DFT-PBEsol run on CsCl-type CuSc finished: density of states within about 0.2 eV of the Fermi level = 0.656 states/eV per atom, mean Fermi velocity = 4.993 10⁵ m/s
PET-OMat-S (machine-learned potential) run on Ge2 Ir2 Tl1 (P-3m1, No. 164) finished: lowest optical phonon at the zone centre (negative if imaginary) = 17.89 cm⁻¹
DFT-HSE06 run on cubic barium titanate (Pm-3m, No. 221), -0.8% biaxial strain in the (001) plane finished: theoretical smallest direct gap = 3.171 eV [measured: unstrained BaTiO3 (Pm-3m): band gap = 3.41 eV (thermal gap from high-temperature equilibrium conductivity (above 600 C), conductivity minimum vs PO2)]
DFT-r2SCAN run on Bi2 S1 Te2, 2D form finished: theoretical smallest direct gap = 1.567 eV
DFT-PBEsol run on ordered Ge0.5Si0.5O2 (I41md, No. 109) finished: lattice constant a = 6.096 Å, lattice constant c = 5.576 Å, density = 5.280 g/cm³, mean distance to the nearest neighbour = 1.791 Å, shortest distance from O to its first shell of neighbours = 1.767 Å, longest distance from O to its first shell of neighbours = 1.881 Å
PET-OMAD-S (machine-learned potential) run on SnTiN2 (Ima2) finished: shear modulus (Hill average) = 40.74 GPa, Young's modulus (Hill average) = 107.0 GPa, Poisson's ratio (Hill average) = 0.313, longitudinal speed of sound in a polycrystal = 5.233 km/s, transverse speed of sound in a polycrystal = 2.728 km/s, elastic Debye temperature = 370.5 K
DFT (LDA) run on Ag1 Cu1 O4 (Imma, No. 74) finished: density of states within about 0.4 eV of the Fermi level = 0.741 states/eV per atom, largest spin moment on one atom = 0.007 μB
DFT-PBE run on defect chalcopyrite mercury gallium selenide, +1.5% uniaxial strain along [001] finished: electron effective mass = 0.11 m_e
MS2 run on Au3 B2 C2 Mn1 (P-6m2, No. 187) finished: density of states within about 0.2 eV of the Fermi level = 0.426 states/eV per atom
r2SCAN+D4 run on Ga4TeSe3 (P3m1), -3% biaxial strain in the (0001) plane finished: theoretical smallest direct gap = 1.098 eV
HSE06@PBE run on gallium(II) sulfide, 2D form finished: electron affinity = 3.44 eV
DFT-PBE run on ordered Cd0.5Hg0.5Te (P-6m2, No. 187), started as P-6m2 finished: lattice constant a = 4.901 Å, lattice constant c = 6.947 Å, density = 6.530 g/cm³, mean distance to the nearest neighbour = 2.829 Å, shortest distance from Hg to another atom = 2.829 Å